Simulation summary

| Formula | Symmetry | Method | Remark | Bulk elastic modulus [GPa] |
|---|---|---|---|---|
| Ta2CoNiSi2 | R-3m | DFT-PBEsol | - | 190 |
| CdHg2ZnTe4 | I-4 | MACE-MPA-0 (machine-learned potential) | - | 36 |
| La2Mn17 | R-3m | DFT-PBEsol | doubtful | 147 |
| TaWCo9Cu | R3m | SevenNet-0 (machine-learned potential) | - | 214 |
| Zr8Ru3Pd | P4/mmm | DFT-PBEsol | - | 146 |
| VNi4S4 | I-42m | PET-OMat-S (machine-learned potential) | - | 112 |
| KHSe | P21/m | PET-MAD-S 1.6 (machine-learned potential) | doubtful: it relaxed to a cell whose proportions differ from the given one's by over 8% | 14 |
| AgSn2Sb | R-3m | MACE-MPA-0 (machine-learned potential) | - | 40 |
| Ta2CoAl4 | Cm | PET-OMat-S (machine-learned potential) | - | 132 |
| NiPt4Ag3 | P3m1 | MACE-MPA-0 (machine-learned potential) | - | 152 |
| FePd3Ni4 | I4/mmm | DFT-r2SCAN | - | 196 |
| ScInAl2N4 | C2/m | PET-OMat-S (machine-learned potential) | - | 199 |
| Cu8Ag3 | C2/m | SevenNet-0 (machine-learned potential) | - | 118 |
| Ir5InAl4 | P4/mmm | PET-OMAD-S (machine-learned potential) | - | 212 |
| Zr2HgAl | P4/mmm | SOGGA | - | 116 |
| Co2PdNi4 | I4mm | MACE-MPA-0 (machine-learned potential) | - | 207 |